First-principles data

Compound; Theory; Remark; Upper bound on log10(k∞/s⁻¹) at 200 °C; Upper bound on log10(k∞/s⁻¹) at 300 °C; Upper bound on log10(k∞/s⁻¹) at 400 °C
gas-phase reaction LaCp2(iPr) → LaCp2 + iPr; a collision-limit estimate on r²SCAN-D4//PBE0-D3(BJ); not checked against measurements; -3.8; 0.3; 3.2